With HSE06-D3//r²SCAN+rVV10, we obtain for BCl3 on the clean diamond(100)-(2×1) surface with symmetric dimers (coverage 0.99 per nm², reacted: split into BCl2 (on C) and Cl (on C), 1 B-Cl bond opened) (remark: the same calculation in r2SCAN+rVV10 missed its lab check; other products may be lower) an adsorption energy of the reacted state relative to the gas-phase molecule (negative if exothermic) of -2.87 eV.
Calculations on a C atom (bonded to 3 Si at 1.86 to 1.95 Å and 1 P at 1.89 Å; bonded to the added P; 1.4 Å into the 4H-SiC from the interface at the Si face (0001) of 4H-SiC) at a Si dangling bond (backed by three C) with P in place of the Si (charge 0; 0.6 Å into the 4H-SiC from the interface at the Si face (0001) of 4H-SiC) in a stack of SiO2 on the basal planes of 4H-SiC with HSE06 ΔSCF (remark: atoms' shifts narrowly missed their lab check; one small model of the interface) yield a C 1s core-level shift (CLS) referenced to the average binding energy inside the 4H-SiC with the defect absent of 0.50 eV.
With TASK on r²SCAN+rVV10 geometries, we obtain for a ferroelectric Pca2_1 Hf0.5Zr0.5O2(001) film sandwiched between Mo(110) electrodes under short-circuit conditions (8 cation planes, ordered cation sublattice, film's in-plane lattice imposed on bcc Mo, abrupt monodomain model, top interface with Sc on all outermost cation sites and a deficit of 1/2 O per such site, P (from cubic fluorite) pointing away from the bottom interface) (remark: not checked against measurements; the film became distorted at an interface) a change in the top electron barrier on going from the stoichiometric to the off-stoichiometric interface of -0.79 eV.
Calculations on Hf0.5Zr0.5O2 in the monoclinic P21/c phase, Al substituting on 6.25% of cation sites and H on 3.12% of anion sites (fully relaxed Hf15Zr15Al2O62H2 supercell, one special quasi-random structure) with HSE06 on r²SCAN+rVV10 geometries (remark: not checked against measurements) yield a highest occupied level relative to that of the polar Pca2_1 phase, aligned at the anions of 0.18 eV and a ΔE_CBM vs polar Pca21 phase (anion alignment) of -0.24 eV.
With HSE06 on r²SCAN geometries, we obtain for an In atom (bonded to 5 O at 2.09 to 2.20 Å) in a-In-Ga-O (cation ratio In:Ga = 1:1) (defect-free quenched configuration #6) (remark: such values missed their lab check, which had only other elements; a learned potential made the glass) a QCC C_Q for In-115 of 190 MHz.
Calculations on the recoil ejection of O from the surface of rearranged form of fluorinated wurtzite ZnO(10-10), with F (oxygen at a depth of 1.75 Å from the slab's highest atom, attached through 4 O–Zn bonds, recoiling perpendicularly outward, 0 K, 1.34 nm² cell) with r²SCAN molecular dynamics (remark: not checked against measurements) yield an est. post-escape outward K.E. of O (recoil energy 7.915 eV) of 0.21 eV and an est. post-escape outward K.E. of O (recoil energy 10.13 eV) of 2.67 eV.
Calculations on Ir migration by the vacancy mechanism in TaN [P-6m2] (on Ta's site, paired with a vacancy of Ta) with optB86b-vdW on r²SCAN geometries (remark: not checked against measurements; may not be converged with the cell's size) yield a binding energy of the solute–vacancy pair (positive values mean binding) of 1.79 eV.
Calculations on wurtzite Zn0.67Mg0.33O with Ce on 4.17% of the cation sites and compensating vacancies on 4.17% of the cation sites (stress-free, one quasi-random Zn28Mg16Ce2O48 cell, uniform polarization reversal through the layered hexagonal structure) with r²SCAN+rVV10 yield an average volume per cation in the transition-state structure of 22.77 Å³, a transition-state c/a ratio of 1.311 and a calculated band gap (at the transition state) of 1.43 eV.
Calculations on an O atom (bonded to 2 In and 2 Zn; 2.93 Å from the defect) at interstitial H (charge -1; as a hydroxyl; nearest metals In at 2.6 Å, Zn at 2.6 Å, Zn at 2.6 Å, In at 2.7 Å and In at 2.8 Å) in amorphous phase of In-Ga-Zn-O with 2:1:2 cation stoichiometry with DFT (r2SCAN) (remark: such values missed their lab check; a learned potential made the glass; it may ionize in a larger cell; metals trap two of the electrons, and in HSE06 such forms are almost never as stable as charge +1) yield a ¹⁷O C_Q of 2.02 MHz and an EFG asymmetry parameter η of 0.60.
Calculations on OH adsorbed on amorphous Si3N4 with 4.3 F and 4.3 NH per nm² (molecular adsorption, coverage 0.86 nm⁻²) with RPBE-D3//r²SCAN+rVV10 (remark: not checked against measurements; one small patch, and a learned potential made the glass; the surface is metastable, as it has a lower form; a bond of the surface opens) yield an adsorbate binding energy E_b (more negative = stronger binding) of -3.14 eV.
With HSE06 ΔSCF on r²SCAN geometries, we obtain for Be on Si's site next to P on C's site in 4H-SiC [P63mc] (4H polytype, charge -1, on the Si site with 4 C at 1.89 to 1.90 Å and the C site with 4 Si at 1.89 Å, atom: Si with 3 C at 1.86 to 1.87 Å and 1 P at 2.14 Å, 2.1 Å from the defect) (remark: such values missed their lab check; the frozen core may make Si's shifts 10 to 20% too large) a Si 2p core-level shift relative to the same site in the perfect crystal of -0.52 eV and a Si 2p XPS chemical shift vs. the mean of all silicon sites in the defect-free crystal of -0.50 eV.
Calculations on HI adsorbed on Ir(111) precovered with 2.9 PF3 per nm² (1.03 nm² cell) with rev-vdW-DF2 yield a d_min(I–Ir), adsorbate I to surface Ir of 2.68 Å and an I–H bond distance in the adsorbate of 1.66 Å.
With LAK on r²SCAN geometries, we obtain for ZnSe (F-43m) with Li replacing 1.56% of the Zn atoms (3.4×10²⁰ cm⁻³) (non-SOC calculation, ordered array of neutral impurities, host at its undoped r2SCAN lattice constants) (remark: not checked against measurements) a doped-to-undoped band velocity ratio at the Fermi surface, corrected for supercell band folding of 0.96, a spectral weight of the band crossing E_F after unfolding of 95 %, a fraction of the band's weight on lithium at the Fermi surface of 0.3 % and a projected weight of the undoped band on the atom to be replaced, at the Fermi surface of 0.4 %.
With PBEsol on HSE06 geometries, we obtain for a vacancy–N defect pair (V(O)–N(O)) in tetragonal germanium oxide (charge 0, spin 1/2, about C2v symmetry, nucleus: Ge with 5 O at 1.83 to 1.87 Å, with the most spin) (remark: this charge is never the stable one; the sign means little, as η is near 1) an e²qQ/h of ⁷³Ge of 17.3 MHz.
Calculations on the aqueous oxidation of the Si-Si bond of Si(OH)3-Si(SiH3)3 (a cluster model of silicon) by H2O2 (3 further explicit waters, etchant at 1 mol/L, multistep oxidation) with LC-ωPBE-D3(BJ)/SMD//B3LYP-D4 (remark: this method missed its lab check) yield a free energy of the pre-reaction complex with respect to the isolated reactants at 25 °C of 17.8 kJ mol⁻¹, a relative Gibbs energy of the intermediate adduct (25 °C, separated reactants taken as zero) of 82.0 kJ mol⁻¹, a ΔG(TS2) vs. separated reactants (Si–O forming, Si–Si and O–O breaking, 2 H transfers, 25 °C) of 114.2 kJ mol⁻¹ and a G_rel of the product complex (25 °C, reference: infinitely separated reactants) of -490.6 kJ mol⁻¹.
With DFT (r2SCAN), we obtain for an O atom (bonded to 1 In and 3 Ga; 3.08 Å from the defect) at interstitial H (charge +1; as a hydroxyl; nearest metals Zn at 2.5 Å, In at 2.7 Å, Zn at 2.7 Å, In at 2.8 Å and Ga at 3.1 Å) in amorphous In-Ga-Zn oxide (In:Ga:Zn = 2:3:1) (remark: such values missed their lab check; a learned potential made the glass; includes a lasting rearrangement of the glass) a ¹⁷O C_Q of -1.68 MHz and an EFG asymmetry parameter η of 0.70.
With ωB97M-V//r²SCAN+rVV10, we obtain for MoCl5/bixbyite-In2O3(111) (clean surface) (molecular adsorption, coverage 0.56 nm⁻²) (remark: not checked against measurements; partly dissociated, with a bond stretched by over 18%; at best metastable, as a reacted form is lower in r2SCAN+rVV10; a bond of the surface opens) an adsorbate binding energy E_b (more negative = stronger binding) of -3.39 eV.
Calculations on a Ga atom occupying a Si lattice site (Ga(Si)) in zirconium orthosilicate (ZrSiO4) [I41/amd] with DD-RSH-CAM (remark: this method missed its lab check) yield a (0/-1) level relative to the valence band maximum of 1.93 eV and a (0/-1) level's depth below the conduction band minimum of 6.07 eV.
Calculations on Ag interstitial migration in rhodium monosilicide (RhSi) [Pnma] (lattice constants ordered as b < a < c) with DFT (r2SCAN) yield a net Bader charge of the Ag atom in the transition state of -0.81 e, a m_Ag at the TS of 0 μ_B, a defect relaxation volume in the saddle-point configuration of 22.7 Å³, a shortest Ag–Si separation in the transition-state geometry of 2.24 Å and a shortest Ag–Rh separation in the transition-state geometry of 2.56 Å.
With RPBE//rev-vdW-DF2, we obtain for the reaction AlI3* → AlI2* + I* on Al-terminated θ-CuAl2(001) precovered with 3.8 (Cp) per nm² (1.83 nm² cell) (remark: the search may have missed a lower arrangement of the layer; no saddle, and the path may rise further) a highest energy on the proposed pathway, relative to the vapour-phase reactant of 2.05 eV.
Calculations on CO adsorbed on Ni-terminated δ-Ni2Si(100) (axes b < a < c) precovered with 5.7 CO per nm² (1.05 nm² cell) with rev-vdW-DF2 yield a d_min(C–Ni), adsorbate C to surface Ni of 1.77 Å and a C–O bond distance in the adsorbate of 1.15 Å.
With r²SCAN+rVV10, we obtain for SiH2(NHtBu)2 adsorbed on bare Si0.5Ge0.5(100), with buckled dimers (p(2×2)) (coverage 0.41 per nm², reacted: split into SiC4H12N (on Ge and Si) and C4H10N (on Si), 1 Si-N bond opened) (remark: this method missed its lab check; one random arrangement of the alloy; other products may be lower) an adsorption energy of the reacted state relative to the gas-phase molecule (negative if exothermic) of -2.77 eV.
With r²SCAN with HSE06 band edges, we obtain for Si on N's site in wurtzite InN [P63mc] (with chemical potentials relative to the elements of -2.71 eV for Si and -0.2 eV for N) (remark: an unsure finite-size correction; not checked against measurements) a formation energy E_f of the defect with charge +3 for a Fermi level at the top of the valence band of 2.27 eV and a formation energy E_f of the defect with charge +2 for a Fermi level at the top of the valence band of 2.90 eV.
With rev-vdW-DF2 on r²SCAN+rVV10 geometries, we obtain for the reaction Ga-O + NH3 → Ga-NH2 + H-O of one molecule with one Ga-O bond in InGaZnO4 (amorphous) (at one typical 1.84 Å bond of the attacked GaO4 unit, leaving O shared by 2 Ga and 1 Zn, its other bonds at 115° and 122° to this one) (remark: not checked against measurements; a learned potential made the glass; other bonds change too; the search is unsure in glasses with a metal; includes a lasting rearrangement of the glass) a reactant complex energy with respect to the isolated molecule and the empty glass of 1.43 eV.
With RPBE, we obtain for a Mg atom occupying a Ti lattice site (Mg(Ti)) in cubic titanium monocarbide (remark: not checked against measurements) a defect relaxation volume of 3.0 Å³, a biaxial strain coefficient of the formation energy, (001) plane, tensile strain positive of -67 meV/% and a strain derivative of the defect formation energy under uniaxial tension along [100] of -27 meV/%.
With DFT (r2SCAN), we obtain for an extra K atom in amorphous Cu50Zr50 (relaxed from the largest voids, mean over sites) (remark: not checked against measurements; a learned potential made the glass) a dissolution energy relative to bulk K of 3.72 eV and a solution energy at the saddle point of the lowest-barrier hop, relative to bulk K of 4.66 eV.
Calculations on a surface Mg atom (bonded to 5 O, and to F of the adsorbate; 2.2 Å below the adsorbate-free surface's top heavy atom; one of 2 alike) beside reacted hexafluorobutadiene (split into C4F5 (on Mg and O) and F (on Mg)) on clean MgO(100) slab (areal coverage of 0.71 per square nanometer) with r²SCAN+rVV10 (remark: other products may be lower) yield a shortest Mg-O bond distance of 2.06 Å, a maximum Mg–O bond length of 2.09 Å and a r(Mg_surf–F_ads) of 2.12 Å.
Calculations on the reaction Y* + F* + Hhfac(g) → Y(hfac)* + HF(g) at the added Y atom (originally bonded to 6 F) on YF3(010) with an extra YF3 formula unit (in-plane supercell area: 1.66 nm2) with RPBE//r²SCAN+rVV10 (remark: not checked against measurements) yield a reaction energy of the ligand uptake step of -0.02 eV.
Calculations on an O vacancy with 2 neighboring O replaced by 2 N, near the a-Al2O3/a-SiO2 interface (0.6 angstroms inside the Al2O3 (amorphous) from interface 1) with HISS (remark: one site in one model; a metastable level in HSE06; a nearby site is lower; a lower state of another sort isn't counted; includes a wider rearrangement of the stack; the same calculation in HSE06 missed its lab check) yield a thermodynamic transition level ε(+2/+1) relative to the valence band maximum of amorphous Al2O3 of 3.44 eV and a thermodynamic transition level ε(+1/0) relative to the valence band maximum of amorphous Al2O3 of 1.21 eV.
Calculations on an adlayer of CoCp on Co/Si-terminated CoSi2(110) (periodic surface cell of 1.62 square nanometres) with r²SCAN+rVV10//rev-vdW-DF2 (remark: not checked against measurements; may be too high, as it was run without spin) yield an adlayer formation energy per adsorbate at 0.6/nm², with bulk Co, gaseous CH4 and gaseous H2 as reference states of 4.88 eV, an adlayer formation energy per adsorbate at 1.2/nm², with bulk Co, gaseous CH4 and gaseous H2 as reference states of 4.89 eV, an adlayer formation energy per adsorbate at 1.9/nm², with bulk Co, gaseous CH4 and gaseous H2 as reference states of 4.91 eV, an adlayer formation energy per adsorbate at 2.5/nm², with bulk Co, gaseous CH4 and gaseous H2 as reference states of 4.91 eV, an adlayer formation energy per adsorbate at 3.1/nm², with bulk Co, gaseous CH4 and gaseous H2 as reference states of 5.36 eV and an adlayer formation energy per adsorbate at 3.7/nm², with bulk Co, gaseous CH4 and gaseous H2 as reference states of 5.57 eV.
Calculations on the band of the Hf-Cl stretch of Cl bonded to Hf (one mode per cell) at the reacting site after the step HfCl4 → HfCl3* + Cl* on bare (110) surface of InP (slab model with a cell area of 1.5 nm²) with rev-vdW-DF2 (remark: not checked against measurements; the product may have lower forms) yield an infrared intensity per cell for polarization perpendicular to the surface of 23 km/mol.
Calculations on a Zn–Mg defect pair (Zn(Al)–Mg(Al)) in α-aluminium oxide (charge +1, spin 3/2, about C1 symmetry, nucleus: O with 3 Al at 1.88 to 2.05 Å, 6.18 Å from the atom with the most spin) with r²SCAN on HSE06 geometries (remark: in a test radical the isotropic part was over 25% off the all-electron value) yield an isotropic ¹⁷O hyperfine constant A_iso of -23.4 MHz and a ¹⁷O dipolar hyperfine coupling T (A∥ = a_iso + 2T) of -29.6 MHz.